First-principles data

Compound	Symmetry	System	Method	Remark	Result
Al(CH3)F2 on W(110)	-	-	detailed balance with unit sticking on optB88-vdW//rev-vdW-DF2	the same calculation in rev-vdW-DF2 missed its lab check on binding energies; some starts fell apart, so it may be short-lived	log10 of the rate constant for desorption in s⁻¹ at 200 °C -2.0; log10 of the rate constant for desorption in s⁻¹ at 300 °C 1.3; log10 of the rate constant for desorption in s⁻¹ at 400 °C 3.6
4H-SiC	P6_3mc	H at an interstitial site neighboring a substitutional As impurity at the Si site (H(i)–As(Si)), 4H polytype, charge +1, spin 1/2, on the quasi-cubic site of Si, about Cs symmetry, nucleus: C with 3 Si at 1.89 to 1.90 Å and 1 As at 1.92 Å, 1.92 Å from the atom with the most spin	r²SCAN on HSE06 geometries	this charge is never the stable one	∫(ρ↑ − ρ↓) dV over the atom's Voronoi cell 0.073 electrons
Ni 6-atom cluster on α-cristobalite SiO2(101) with 4.9 F per square nanometre	-	unreacted with the surface	DFT-PBEsol	the same calculation in r2SCAN+rVV10 missed its lab check; rests on an intact structure that is metastable against reacting with the surface; the flat form isn't level	energy of the heaped or upright form less the flat-lying form -1.87 eV
6.25 cat.% Al + 6.25 cat.% Ga co-doped tetragonal ZrO2 (P42/nmc) with compensating O vacancies on 3.12% of O sites	-	zero external stress, random alloy modelled by one Zr28Al2Ga2O62 SQS	r²SCAN+rVV10	not checked against measurements; the tetragonal cell is distorted, and is tetragonal only on average	short lattice constant of the pseudocubic cell 5.051 Å; second-longest pseudocubic lattice parameter 5.075 Å; maximum pseudocubic lattice parameter 5.175 Å
InGaZnO4	P2/m	vacant O site neighboring a substitutional Al impurity at the Ga site (Va(O)–Al(Ga)), ordered cation arrangement, at the O site with 1 Ga and 3 In nearest neighbours, mean distance 2.15 Å, net magnetization 1 μB in charge state +1 and 0 μB in charge state 0, metastable structure in charge state 0	DFT-HSE06	one charge is never the lowest (negative U); the pair isn't bound at some charges; from an extrapolated curve; such values missed their lab check	reorganization energy in charge state 0, from the optimized geometry of charge state +1 0.71 eV; Huang–Rhys factor S for relaxation in charge state 0 from the geometry of charge state +1 27
Nb(110) substrate with a pseudomorphic Re coating	-	1 ML film	r²SCAN+rVV10	-	work function 4.64 eV; minimum interatomic distance between the first monolayer and substrate Nb 2.59 Å; mean Bader charge per first-layer atom -0.50 e; unsigned Hirshfeld spin moment per atom in the outermost layer 0.00 μB; d-band center of the topmost atomic layer (EF = 0) -0.56 eV
reaction Mo(CH2CHCH2)Cp(CO)2* → Mo(CH2CHCH2)(CO)2* + (Cp)* on Mo(110) precovered with 1.7 (Cp) per nm²	-	slab cell with a surface area of 1.75 nm²	harmonic transition-state theory on RPBE//rev-vdW-DF2	a lower path may have been missed; only an estimate, as no saddle converged; may be too fast, as any rise to the separated fragments isn't counted; DFT didn't follow the whole path	log10 of the unblocked reaction probability per gas-surface encounter at 300 °C (no blocking by the layer) -6.4
HF adsorbed on H-terminated Ge(100)-(2×1) with one H per dimer atom	-	adsorbed as the whole molecule, 0.78 per square nanometre	r²SCAN+rVV10	-	adsorption-induced deformation energy of the surface 0.01 eV; adsorbate contribution to the deformation energy 0.00 eV; interaction energy of the strained adsorbate and surface in the distortion/interaction analysis -0.25 eV; ΔEc,nl on adsorption (nonlocal dispersion term) -0.08 eV; ΔE_ZPE on adsorption 0.04 eV; highest harmonic wavenumber of the adsorbate 3825 cm-1
a 2-atom Cu cluster on β-Si3N4(0001) with 6.0 Si-H and 6.0 NH per nm²	-	lowest form found, unreacted with the surface	DFT-PBEsol	the same calculation in r2SCAN+rVV10 missed its lab check	average adatom–adatom binding energy per atom of the cluster, isolated-adatom reference (positive = attractive) 1.08 eV; adatom detachment energy (one atom, final state an isolated adatom) 2.16 eV; E_form per atom (vs. bulk metal) 2.05 eV; average energy per atom needed to remove all atoms of the cluster from the surface to vacuum as free atoms 2.02 eV
Al(N(CH3)2)3F(ads) on aluminum-terminated γ-TiAl(110)	-	-	rev-vdW-DF2	-	shortest Al(adsorbate)–Al(surface) bond length 3.08 Å; d(N_ads–Al_surf), shortest 2.04 Å; r_max(Al–N), adsorbate-internal bonds 2.00 Å; r_max(C–N), adsorbate-internal bonds 1.50 Å; length of the Al–F bond in the adsorbed state 1.70 Å
reaction Ni(iPr-amd)* + H* → Ni* + HiPr-amd* on Al/Ni-terminated NiAl(110)	-	HiPr-amd: N,N'-diisopropylacetamidine, iPr-amd: N,N'-diisopropylacetamidinate	rev-vdW-DF2	this method missed its lab check; the saddle is only one stage's, and another may be higher; a much lower path may exist; DFT didn't follow the whole path	barrier height from the separately adsorbed reactants 1.47 eV
polar orthorhombic HfO2	Pca2_1	vacant O site neighboring a substitutional C impurity at the O site (Va(O)–C(O)), charge -1, spin 1/2, on the O site with 3 Hf at a mean 2.10 Å and the O site with 4 Hf at a mean 2.18 Å, about C1 symmetry, nucleus: O with 3 Hf at 2.05 to 2.17 Å, 3.74 Å from the atom with the most spin	DFT-HSE06	this charge is never the stable one; the electron may be partly the host's own	atomic p spin population ρp (PAW sphere) 0.011 electrons
reaction Ru(CH2CHCH2)2(cod)(g) + 14 O2(g) → Ru(s) + 14 CO2(g) + 11 H2(g)	-	cod: 1,5-cyclooctadiene	RPBE//rev-vdW-DF2	this method missed its lab check, putting depositions too far uphill	reaction energy (electronic) -54.96 eV; reaction Gibbs energy at 200 °C with all gaseous species at partial pressures of 1 bar -62.43 eV; reaction Gibbs energy at 300 °C with all gaseous species at partial pressures of 1 bar -63.63 eV; reaction Gibbs energy at 400 °C with all gaseous species at partial pressures of 1 bar -64.88 eV
an extra K atom in amorphous WO3	-	charge +1, Fermi level at mid-gap, mean over cells' lowest sites	DD-PBE0 on r²SCAN geometries	not checked against measurements; a learned potential made the glass	formation energy with μ_K set to the energy of an isolated K atom -6.15 eV
intermediate in the aqueous cleavage of the Si-O bond of Si(OSi(OH)3)F2-OSi(OH)3 (a cluster model of SiO2) by H3PO4	-	3 further explicit waters, etchant at 1 mol/L, associative path; at this point: adduct	B3LYP-D4/C-PCM	-	Si-O bond distance (bond to the leaving group) 1.652 Å
CHCHCHCCH* → CHCHCHC* + CH* on the Ni/Si-terminated NiSi(010) surface (b < a < c)	-	-	r²SCAN+rVV10//rev-vdW-DF2	the same calculation in rev-vdW-DF2 missed its lab check; the surface itself rearranges	activation energy from the adsorbed reactant 1.47 eV